Calculated properties

Calculations on Mg on C's site next to a vacancy of C in C in Fd-3m (charge -1, spin 3/2, about C2h symmetry, nucleus: Mg with 6 C at 2.06 to 2.09 Å, part of the defect, 2.08 Å from the atom with the most spin) with r2SCAN on HSE06 geometries (remark: the ground state is unsure) yield a quadrupole coupling eQVzz/h of ²⁵Mg of 24.4 MHz and a net spin on the atom (in its Voronoi cell) of 0.108 electrons.
With r2SCAN, we obtain for diffusion of the pair of substitutional O and a vacancy on N sites along the Σ5 (310)[001] symmetric tilt grain boundary in rock-salt TiN (remark: not checked against measurements) a segregation energy from the same defect in bulk TiN (negative if bound) of -1.00 eV.
Calculations on an O atom (bonded to 1 In, 1 Ga and 1 Zn; 3.42 Å from the defect) at interstitial H (charge -1; as a hydroxyl; nearest metals Zn at 2.4 Å, Zn at 2.4 Å, Zn at 2.4 Å, Ga at 2.6 Å and In at 2.7 Å) in amorphous In-Ga-Zn oxide (In:Ga:Zn = 5:1:6) with HSE06 on r2SCAN geometries (remark: such values missed their lab check; a learned potential made the glass; it may ionize in a larger cell; metals trap two of the electrons, and in HSE06 such forms are almost never as stable as charge +1; includes a lasting rearrangement of the glass) yield a quadrupole coupling C_Q of ¹⁷O of 3.96 MHz.
With r2SCAN on HSE06 geometries, we obtain for the Nb_Hf–V_O pair in monoclinic hafnium oxide in P21/c (charge 0, spin 1/2, on the O site with 4 Hf at a mean 2.20 Å, about C1 symmetry, nucleus: O with 1 Nb at 2.04 Å and 2 Hf at 2.05 to 2.11 Å, 2.04 Å from the atom with the most spin) (remark: in a test radical the isotropic part was over 25% off the all-electron value) an isotropic ¹⁷O hyperfine coupling a of -3.69 MHz and an axial ¹⁷O hyperfine coupling b (A∥ = a + 2b) of -5.04 MHz.
With PBEsol on r2SCAN+rVV10 geometries, we obtain for a freestanding Hf0.5Zr0.5O2 membrane with (101) faces and 6 cation layers, derived from the tetragonal P42/nmc polymorph (indexed on a 3.6 × 3.6 × 5.2 Å cell, Hf and Zr in alternate planes, 1×2 cell, bare, doped with 2 La for Hf and 1 O vacancy per 90 Å² cell, dopants in the second cation layer at the face with the lower vacuum level before doping) (remark: the same calculation in r2SCAN+rVV10 missed its lab check; the doped film is only metastable with the dopants in the middle) a segregation energy from the film's middle (negative if favorable) of -0.562 eV per La.
With CCSD(T) with measured sublimation enthalpies and rev-vdW-DF2's formation energy of the solid, we obtain for the formation of Ti5Si3(s) + 10 C6H6(g) + 3 SiH2Cl2(g) + 6 H2(g) from 5 Ti(C6H6)2(g) + 6 SiH3Cl(g) a reaction enthalpy at 298 K of -6.26 eV.
With harmonic transition-state theory on RPBE//rev-vdW-DF2, we obtain for the reaction Rh(EtCp)(chd)* → Rh(chd)* + (EtCp)* on Rh(211) precovered with 7.9 O per nm² (1.78 nm² cell, chd: 1,3-cyclohexadiene) (remark: a lower path may have been missed; may be too fast, as any rise to the separated fragments isn't counted) a log10 of the reaction probability per collision from the gas (300 °C, if the layer doesn't block it) of -25.0.
With r2SCAN+rVV10, we obtain for isolated Nb atom on defective free-standing ML GaSe (one V_Se, upper face) (remark: not checked against measurements; a trap on the path costs more to leave; from below, a trap on the path costs more to leave; assumes that the spin changes freely; leaving the opening costs more) a barrier to pass through the sheet from where it lands (from above) of 2.23 eV.
With HSE06 ΔSCF on r2SCAN+rVV10 geometries, we obtain for a surface Ge atom (bonded to 3 Ge, and to Zr of the adsorbate; 0.4 Å below the adsorbate-free surface's top heavy atom) beside the adsorbed product of the step ZrCp(NMe2)3 → Zr(C5H5)(NMe2)2* + NMe2* on bare Ge(100), with buckled dimers (p(2×2)) (coverage 0.78 per nm²) (remark: its lab check passed, but had no case like this; a 3p hole stands in for the 3d one; the product may have lower forms) a core-level Ge 3d5/2 binding energy (from the vacuum level of the adsorbate-free surface, calibrated to one measured line) of 33.58 eV and a core-level Ge 3d5/2 binding-energy shift (relative to the substrate's own line) of -0.24 eV.
With RPBE//rev-vdW-DF2, we obtain for AlH(CH3)2(ads) → Al(CH3)2(ads) + H(ads) on Al/Cu-terminated θ-CuAl2(101) (remark: it probably has a faster way to split) an activation barrier from the adsorbed reactant of 0.13 eV and an energy of the transition state relative to the gas-phase reactant of -0.63 eV.
Calculations on the Cl_O–V_O pair in monoclinic zirconia (charge +2, spin 1/2, on the O site with 3 Zr at a mean 2.09 Å and the O site with 3 Zr at a mean 2.09 Å, about C1 symmetry, nucleus: O with 3 Zr at 2.10 to 2.14 Å, 4.71 Å from the atom with the most spin) with PBEsol on HSE06 geometries yield an isotropic ¹⁷O hyperfine coupling a of -4.66 MHz, an axial ¹⁷O hyperfine coupling b (A∥ = a + 2b) of -3.03 MHz, a quadrupole coupling eQVzz/h of ¹⁷O of 0.58 MHz and a net spin on the atom (in its Voronoi cell) of 0.041 electrons.
With r2SCAN ΔSCF on r2SCAN+rVV10 geometries, we obtain for a C atom (bonded to 3 H and C; one of 3 alike) of intact adsorbed (3-aminopropyl)triethoxysilane on O-precovered Ru(0001) (0.25 ML, hcp sites, 2×2) (adsorbed at an areal density of 0.57/nm²) (remark: not checked against measurements) an initial-state part of the C 1s shift (relative to C bonded to 3 H and C in gaseous APTES, after adding the adsorbate-free surface's work function) of 1.75 eV.
With r2SCAN+rVV10, we obtain for the Ir/o-ZrO2/Ir stack in short circuit ((001)-oriented Pca2_1 film, (110)-oriented metal) (8 cation planes thick, fcc Ir strained to fit the film, abrupt single-domain model, polarization counted from cubic fluorite, polarized from bottom to top, with one O moved from the film's outermost layer into the electrode at the top interface, one per 80 Å², neutral cell) (remark: not checked against measurements; an electrode reconstructed; the defect may be spread over several sites) a distance from the emptied site to the nearest Zr (after relaxation) of 1.80 Å, a distance from the emptied site to the nearest O (after relaxation) of 2.17 Å, a distance from the emptied site to the nearest Ir (after relaxation) of 1.65 Å and a distance from the moved O to the nearest Ir (after relaxation) of 2.05 Å.
With B2GP-PLYP-D3(BJ)//ωB97X-D3(BJ), we obtain for the gas-phase dissociative electron attachment e⁻ + PdCl2(tmeda) → PdCl(tmeda) + Cl⁻ (tmeda: tetramethylethylenediamine) (remark: not checked against measurements) a thermochemical threshold energy at 0 K of -0.13 eV.
Calculations on oxygen vacancy near the interface of silicon (001) with HfSiO4 (0.7 Å into the amorphous HfSiO4 from interface 2, the lower (001) face of Si against HfSiO4, at a site bonded to 2 Hf + 1 Si, Fermi level at the VBM of Si, against O2 molecules) with r2SCAN (remark: one site in one model; not converged with the cell's size; a lower structure may be missing; not checked against measurements) yield a formation energy (charge +2) of 5.88 eV.
With PBEsol ΔSCF on r2SCAN+rVV10 geometries, we obtain for a surface Cu atom (bonded to O, and to Cl of the adsorbate; 0.6 Å below the adsorbate-free surface's top heavy atom) beside reacted SiHCl3 (split into Cl2HSi (on Cu and O) and Cl (on Cu)) on bare Cu2O(111) surface (adsorbed at an areal density of 0.81/nm²) (remark: its lab check passed, but had no case like this; another termination may be more stable; the surface is metastable, as it has a lower form; includes a rearrangement of the slab; other products may be lower; less sure for a transition metal in a compound) a core-level Cu 2p3/2 binding-energy shift (relative to the substrate's own line) of 0.34 eV.
Calculations on an Al atom (bonded to 3 H and N, and to O of the surface) of intact adsorbed AlH3(NEtMe2) on hydroxylated α-Al2O3(0001), with 15.3 bridging OH per nm² (coverage 0.73 per nm²) with r2SCAN ΔSCF on r2SCAN+rVV10 geometries (remark: its lab check passed, but had no case like this; its calibration, in a metal, may not carry over) yield a core-level Al 2p3/2 binding energy (from the vacuum level of the adsorbate-free surface, calibrated to one measured line) of 77.36 eV.
With B3LYP-D4/C-PCM, we obtain for the second transition state in the aqueous oxidation of the Ge-Si bond of GeH2(SiH3)-SiH3 (a cluster model of SiGe) by HO2⁻ (4 further explicit waters, etchant at 1 mol/L, multistep oxidation; at this point: Ge-Si breaks) a Ge-Si distance (bond to the leaving group) of 3.205 Å and a magnitude of the imaginary frequency of 67 cm-1.
Calculations on the band of the Si-H stretch of SiH bonded to two Cl and N (one mode per cell) at the reacting site after the step N-H* + SiHCl3 → N-SiHCl2* + HCl on β-Si3N4(0001) with 6.0 NH2 and 6.0 NH per nm² (1.5 nm² cell) with r2SCAN+rVV10 (remark: not checked against measurements; the product may have lower forms) yield an infrared intensity (per cell, field normal to the surface) of 0.5 km/mol.
Calculations on a Si atom (in SiH3; bonded to 3 H, and to 3 Co of the surface) of the adsorbed product of the step SiH3(NiPr2) → SiH3* + NiPr2* on bare Co(0001) (coverage 1.19 per nm²) with RPBE ΔSCF on r2SCAN+rVV10 geometries (remark: its lab check passed, but had no case like this; the product may have lower forms) yield a core-level Si 2p3/2 binding energy (from the Fermi level, calibrated to one measured line) of 99.72 eV.
Calculations on vacancy-assisted copper migration in silver (Ag) in Fm-3m (substitutional on the Ag site, paired with V_Ag) with PBEsol on r2SCAN geometries (remark: the same calculation in r2SCAN missed its lab check on differences between solutes) yield an activation energy of diffusion with equilibrium vacancies of 1.69 eV and an activation energy of diffusion at a fixed vacancy concentration of 0.70 eV.
With r2SCAN, we obtain for a Ge_Al center in luzonite-type Ga0.75Al0.25As (alloy with an ordered atomic arrangement) a unpaired electrons (charge +1) of 0.0, a unpaired electrons (charge 0) of 1 and a local moment on the Ge atom (charge 0, in its PAW sphere) of 0.12 μB.
Calculations on a surface O atom (bonded to H and Zn, and to Zn of the adsorbate; donating an H bond to O; 0.7 Å above the adsorbate-free surface's top heavy atom) beside the adsorbed product of the step O-ZnMe* + H2O → O-Zn(OH)* + CH4 (earlier: ZnMe2 binds at O-H and loses Me as CH4) on hydroxylated wurtzite ZnO(0001) (5.6 bridging OH/nm²) (adsorbed at an areal density of 0.92/nm²) with PBEsol ΔSCF on r2SCAN+rVV10 geometries (remark: its lab check passed, but had no case like this; the slab has an unscreened polarization field; the slab's own field lowers the top's lines by roughly 0.2 eV against the substrate's; the product may have lower forms) yield a core-level O 1s binding energy (from the vacuum level of the adsorbate-free surface, calibrated to one measured line) of 534.63 eV and a core-level O 1s binding-energy shift (relative to the substrate's own line) of 1.11 eV.
With RPBE//rev-vdW-DF2, we obtain for Mo(CH2CHCH2)Cp(CO)2 adsorbed on Mo(321) precovered with 10.8 NH per nm² (surface cell area 1.67 nm²) (remark: the same calculation in rev-vdW-DF2 missed its lab check on clean surfaces; an adsorbed state may be short-lived; it may split as it lands; an adsorbate's ring lies on the surface, and has nearly left its metal; it binds differently on the clean surface) a change in adsorption energy from the clean surface (positive if weaker) of 2.60 eV.
With DD-PBE0 on HSE06 geometries, we obtain for the Ca_Y–N_O pair in bixbyite yttrium oxide (charge -1, spin 1/2, on the Y site with 6 O at a mean 2.28 Å, about C1 symmetry, nucleus: O with 3 Y at 2.23 to 2.29 Å and 1 Ca at 2.31 Å, 3.03 Å from the atom with the most spin) an isotropic ¹⁷O hyperfine coupling a of -4.22 MHz, an axial ¹⁷O hyperfine coupling b (A∥ = a + 2b) of -2.73 MHz, a quadrupole coupling eQVzz/h of ¹⁷O of -0.41 MHz and a net spin on the atom (in its Voronoi cell) of 0.015 electrons.
With r2SCAN, we obtain for hexagonal ZnO (P63mc) with Pb substituting for 2.78% of the Zn atoms (1.2×10²¹ cm⁻³) (neutral dopants in a periodic supercell, undoped r2SCAN lattice parameters, without SOC) (remark: not checked against measurements) a shift of the valence band edge on doping (aligned at the host's cores) of 0.014 eV, a spectral weight kept by the valence band edge of 93 % and a share of the valence band edge on Pb of 0.1 %.
Calculations on an O atom (bonded to 3 In; 2.87 Å from the defect) at an O vacancy (charge 0; the missing O was bonded to 3 In; nearest metals In at 1.8 Å, In at 1.9 Å, In at 2.2 Å, Zn at 3.4 Å and Zn at 3.5 Å) in amorphous InZnO_x (In/Zn = 5/1) with r2SCAN (remark: not checked against measurements; a learned potential made the glass; it may ionize in a larger cell; includes a lasting rearrangement of the glass; with the core hole its sign may differ) yield an initial-state O 1s binding-energy shift (relative to its element's mean in the defect-free film) of 0.24 eV and an initial-state O 1s binding-energy shift (relative to the same atom without the defect) of 0.00 eV.
Calculations on diffusion of interstitial cobalt in iridium monosilicide (IrSi) in Pnma (lattice parameters b < a < c) with RPBE on r2SCAN geometries (remark: not checked against measurements) yield a migration barrier (along [010]) of 2.12 eV, a migration barrier (within the (100) plane) of 2.50 eV, a migration barrier (in all three dimensions) of 2.50 eV and a solution energy at the highest saddle (against bulk Co) of 2.98 eV.
Calculations on a gain peak (mostly the symmetric C-H stretch of CH3 bonded to N) in the infrared difference spectrum (after less before, reacting groups only, field normal to the surface, 20 cm-1 line width) of the step O-H* + Hf(NMe2)4 → O-Hf(NMe2)3* + HNMe2 on AlN(10-10), with one OH on each top Al and one H on each top N (0.9 nm² cell) with r2SCAN+rVV10 (remark: noisy force constants; the product may have lower forms) yield a harmonic wavenumber of 2924 cm-1.
Calculations on the reaction F* + H* → HF(g) (recombinative desorption) at facing atoms of two dimer rows (Ge-F and Sn-H) on otherwise H-saturated Ge(001)(2×1) (2.56 nm² surface cell) with r2SCAN+rVV10 yield a F-H distance at the transition state (a bond that the reaction forms) of 1.24 Å, a Sn-H distance at the transition state (a bond that the reaction breaks) of 2.05 Å, a Ge-F distance at the transition state (a bond that the reaction breaks) of 2.06 Å and a lower bound on the transition state's imaginary frequency of 1096 cm-1.
With HSE06 on r2SCAN geometries, we obtain for an H atom (neighbours Zn at 1.59 Å (which has 3 O), Zn at 1.73 Å (4 O), Ga at 2.13 Å (3 O); nearest O at 2.43 and 2.59 Å) at an O vacancy with one H 2.3 Å away (charge 0; as H on metal; the missing O was bonded to 1 Ga and 2 Zn; the metals nearest to the vacant site are Ga at 1.7 Å, Zn at 1.8 Å, Zn at 2.2 Å, Zn at 2.6 Å and Ga at 3.2 Å) in amorphous InGaZnO_x (In/Ga/Zn molar ratio 1/3/6) (remark: not checked against measurements; a learned potential made the glass; this form is never the stable one in HSE06) an isotropic ¹H hyperfine coupling of 204 MHz, a principal ¹H hyperfine value (smallest in size) of 199 MHz, a principal ¹H hyperfine value (middle in size) of 201 MHz and a principal ¹H hyperfine value (largest in size) of 210 MHz.
Calculations on the reaction Mo((CH3)3CN)2(N(CH3)2)2(g) + 2 SiH3CH3(g) → MoSi2(s) + 2 (CH3)3CNH2(g) + 2 CH3NCH2(g) + C2H4(g) + 3 H2(g) with ωB97M-V with measured sublimation enthalpies and rev-vdW-DF2's formation energy of the solid (remark: this method missed its lab check) yield a reaction enthalpy at 298 K of -0.68 eV.